With r²SCAN on HSE06 geometries, we obtain for Cr at the Ga position (Cr_Ga) in β-gallium oxide (charge +2, spin 1/2, on the Ga site with 4 O at a mean 1.84 Å, about Cs symmetry, nucleus: O with 1 Cr at 1.71 Å and 2 Ga at 1.92 to 2.13 Å, 1.71 Å from the atom with the most spin, mean of 2 alike) a Voronoi atomic spin population ρ of 0.001 electrons.